DFT results

With rev-vdW-DF2, we obtain for CH3C(CH)CHC(C)CH2 adsorbed on the Ru(10-15) surface a shortest interfacial C–Ru bond, adsorbate C to surface Ru of 2.02 Å and a maximum C–C bond distance in the adsorbate of 1.50 Å.